Calculated properties

Calculations on one sulfur atom captured by a single vacancy in tantalum metal [Im3̄m, #229] (vacancies in equilibrium, under 1 bar of S2, if no compound forms) with DFT (r2SCAN) (remark: not checked against measurements; beyond the dilute limit, so only a formal value) yield a log10 of the sulfur solubility (atoms per host atom) at 100 °C of 3.1, a log10 of the sulfur solubility (atoms per host atom) at 400 °C of 0.1 and a log10 of the sulfur solubility (atoms per host atom) at 800 °C of -1.2.
Calculations on interstitial S in zirconium mononitride [Fm3̄m, #225] (S takes a site of N and pushes that atom out, under 1 bar of S2, if no compound forms) with DFT (r2SCAN) (remark: not checked against measurements; the lowest interstitial has a host atom off its site, which may take a high barrier to reach; in the undisturbed crystal it would dissolve less, bind to vacancies much more strongly and perhaps move faster; the small cell strains the interstitial, raising its energy) yield a log10 of the sulfur solubility (atoms per host atom) at 100 °C of -64.4, a log10 of the sulfur solubility (atoms per host atom) at 400 °C of -37.6 and a log10 of the sulfur solubility (atoms per host atom) at 800 °C of -25.1.